| compound | space group | system | method | remark | result |
|---|---|---|---|---|---|
| Hf3Zr4N7 | R3, no. 146 | Se at the N position (site 2 of 3), substituted fraction x = 1/14 | DFT-PBEsol | - | density of states within about 0.4 eV of the Fermi level 0.344 states/eV per atom |
| Fe6Co4PdNi | P4mm, no. 99 | Mn at the Co position (next to 5 Co and 8 Fe), Mn doping level: 12.5% | WC | - | density of states within about 0.4 eV of the Fermi level 0.983 states/eV per atom; spin polarisation near the Fermi level -45.70 %; net spin moment of the cell 48.7 μB; largest spin moment on one atom 2.861 μB |
| Rh4Cu5 | I4/mmm, no. 139 | neutral vacant Cu site (next to 4 Cu and 8 Rh), 27 atoms per supercell | r²SCAN+rVV10+SOC | - | density of states within about 0.4 eV of the Fermi level 1.084 states/eV per atom |
| LaY3Po4 | Pm-3m, no. 221 | - | AM05 | - | density of states within about 0.4 eV of the Fermi level 0.728 states/eV per atom |
| MgY2Sn9 | P4/mmm | - | DFT-r2SCAN | - | density of states within about 0.4 eV of the Fermi level 0.452 states/eV per atom |
| C15 TmAl2 | - | - | HSE12s | doubtful: the cells may be in different spin or electronic states, so their differences needn't come from the stated change | density of states within about 0.4 eV of the Fermi level 1.513 states/eV per atom; spin polarisation near the Fermi level -72.67 % |
| Ti4CrC2N3 | R3m | - | r²SCAN+rVV10 | - | density of states within about 0.4 eV of the Fermi level 0.269 states/eV per atom; spin polarisation near the Fermi level -16.74 %; largest spin moment on one atom 2.411 μB |
| Zr2Ti4VN7 | Imm2, no. 44 | C at the N position (site 2 of 7), C doping level: 14.3% | DFT-PBEsol | - | density of states within about 0.4 eV of the Fermi level 0.440 states/eV per atom |